Computed values

[optB88-vdW//r2SCAN+rVV10] bare Ru(0001), reaction Ru(EtCp)2 → C14H17Ru* + H* (by C-H scission; Ru(EtCp)2 = bis(ethylcyclopentadienyl)ruthenium) at a full inhibitor layer of benzaldehyde (bound by benzaldehyde → C7H5O* + ½ H2; 2.5 per nm²), less one molecule per cell,, 1.57 nm² cell (remark: not checked against measurements): TS energy relative to separated reactants = -0.34 eV, activation energy from the adsorbed state = 1.00 eV, transition-state energy difference between the inhibited and uninhibited surfaces (inhibited − uninhibited, each at its best site) = 1.33 eV, E(adsorbed products) − E(separated reactants) = -0.86 eV